Task: estimate the r2SCAN result for trigonal RbCdInBr₆ (No. 149).
Answer: energy of formation -1.38 eV per atom

Task: estimate the PBEsol result for trigonal YCuSe₂ (No. 156).
Answer: lowest optical phonon at the zone centre (negative if imaginary) 83.18 cm⁻¹

Q: What does HSEsol give for NiPbO3 (R-3)?
A: The lowest optical phonon at the zone centre (negative if imaginary) is 89.36 cm⁻¹.

Q: What does PBEsol give for orthorhombic Y₂MnCo₂ (No. 71)?
A: The longitudinal speed of sound in a polycrystal is 4.453 km/s, the transverse speed of sound in a polycrystal is 2.059 km/s and the elastic Debye temperature is 268.1 K.

Task: estimate the PBEsol result for rhombohedral ordered Hg₀.₅Zn₀.₅Te (No. 160).
Answer: volume 31.1 Å³ per atom

Task: estimate the SevenNet-0 (machine-learned potential) result for tetragonal BaAu₂Ga₂ (No. 139).
Answer: elastic constant C44 18.16 GPa, Poisson's ratio (Hill average) 0.391, longitudinal speed of sound in a polycrystal 2.885 km/s, transverse speed of sound in a polycrystal 1.219 km/s and elastic Debye temperature 142.2 K

Task: estimate the SevenNet-0 (machine-learned potential) result for Sr3PbTe4 (P4/mmm).
Answer: energy of formation -1.43 eV per atom

Q: What does r2SCAN give for NaPSe3 (C2/m)?
A: The calculated smallest direct gap is 1.728 eV.

Task: estimate the PET-MAD-S 1.6 (machine-learned potential) result for tetragonal ordered Ga₀.₂Al₀.₈N (No. 82).
Answer: bulk modulus 194 GPa

In the lab, Mg0.5Zn0.5O (alloy) shows a band gap of 4.5 eV (film).
Task: estimate the M11 result for orthorhombic ordered Mg₀.₅Zn₀.₅O (No. 59).
Answer: calculated band gap 10.76 eV

Task: estimate the r2SCAN result for tetragonal MgSnSi₂Sb₄ (No. 82) (remark: doubtful: it relaxed to a cell whose proportions differ from the given one's by over 8%).
Answer: density of states within about 0.2 eV of the Fermi level 0.288 states/eV per atom

Q: What does r2SCAN give for orthorhombic LaAuS₂ (No. 58)?
A: The volume is 25.7 Å³ per atom.